Simulation summary

Ca6Sr (R-3, rhombohedral) by HSE06 → formation energy 0.03 eV atom⁻¹
InGa3SbAs3 (P3m1) by r²SCAN → formation energy -0.34 eV atom⁻¹
In2AlSbAs2 (Imm2) by rev-vdW-DF2 (remark: doubtful: it includes the strain energy of another functional's geometry) → formation energy -0.20 eV atom⁻¹
In4Cu5Pt (P3m1, trigonal) by GAM (remark: doubtful: it includes the strain energy of another functional's geometry) → formation energy 0.24 eV atom⁻¹
Ta2WMoSe8 (P-6m2) by vdW-DF3-opt1 (remark: doubtful: it includes the strain energy of another functional's geometry) → formation energy -0.72 eV atom⁻¹
ordered Cd0.125Zn0.875O (P3m1, trigonal) by BLYP → formation energy -1.58 eV atom⁻¹
PdCo (P4/nmm, tetragonal) by MACE-MPA-0 (machine-learned potential) → formation energy -0.01 eV atom⁻¹
MnNi2 (Cmcm) by MACE-MPA-0 (machine-learned potential) (remark: not the ground state) → formation energy -0.04 eV atom⁻¹
V2TiN (P4/nmm, tetragonal) by GGA-PBEsol → formation energy -0.99 eV atom⁻¹
ordered Hg0.6Zn0.4S (I-4m2, tetragonal) by MACE-MPA-0 (machine-learned potential) → formation energy -0.39 eV atom⁻¹
Ga3Ni2Y2 (C2/m, monoclinic) by LDA (remark: doubtful: it includes the strain energy of another functional's geometry) → formation energy -0.65 eV atom⁻¹
sodium hydrogen selenide (Cc, monoclinic) by GGA-PBEsol → formation energy -0.57 eV atom⁻¹ [lab value: NaHSe (phase not stated): formation enthalpy = -27.8 kcal/mol (298 K)]
ZnNi2IrSc4 (R-3m, rhombohedral) by vdW-DF-C09 (remark: doubtful: it includes the strain energy of another functional's geometry) → formation energy -0.63 eV atom⁻¹
chalcopyrite InAuSe2 by PET-MAD-S 1.6+D3(BJ) (machine-learned potential) → formation energy -0.34 eV atom⁻¹
Ta2Ir3Co3 (P-6m2) by GGA-PBEsol → formation energy -0.45 eV atom⁻¹
In2Hf3 (R-3m, rhombohedral) by r²SCAN → formation energy -0.14 eV atom⁻¹